First-principles data

InGaS3 [Cmc21]; PBEsol+D3(BJ); effective mass of electrons: 0.20 mₑ
CaZnSi2N4 [I-4]; HSE; effective mass of electrons: 0.36 mₑ
In5GaTeSe5 [Cm], 2D slab, 2 monolayers; HISS; effective mass of electrons: 0.17 mₑ
Ru4SbAs3S4 [P1]; r²SCAN (remark: doubtful); effective mass of electrons: 1.72 mₑ
TiPtO4 [I41md]; r²SCAN; effective mass of electrons: 0.96 mₑ
GaAl4PAs4 [Imm2]; HLE17; effective mass of electrons: 0.15 mₑ
KLuO2 [P63/mmc]; r2SCAN+D3(BJ)-ATM (remark: doubtful); effective mass of electrons: 0.42 mₑ
Cu2ZnGeS4 [C2]; r²SCAN; effective mass of electrons: 0.18 mₑ